When Al2GaPAs2 [Imm2] (+4.5% shear strain between [100] and [001]) is calculated with GGA-PBEsol (remark: doubtful: the differences between the cells may be largely numerical noise or rounding), the electron effective mass m* is 0.32 m0.
We ran r²SCAN on rhombohedral BiKCl6 [R-3m] and found that its electron effective mass m* is 0.55 m0.
We ran r²SCAN on monoclinic Ag2GeS3 [Cc] and found that its electron effective mass m* is 0.14 m0.
When rhombohedral Bi2CaNa4 [R-3m] is calculated with r²SCAN, the electron effective mass m* is 0.06 m0.
We ran GGA-PBEsol on orthorhombic Li2Si3O7 [Pbcm] (+0.8% strain applied along the [100] axis) and found that its electron effective mass m* is 0.55 m0.
We ran mBJ on SiC2N4 [Pn-3m] and found that its electron effective mass m* is 1.41 m0.
When triclinic CH7F5N6O2S [P-1] (pressure: 3 GPa) is calculated with DFT-LDA (remark: doubtful), the electron effective mass m* is 8.97 m0.
We ran r²SCAN on Ag3AsS4 [Pmn21] (+2% biaxial strain in the (100) plane) and found that its electron effective mass m* is 0.17 m0.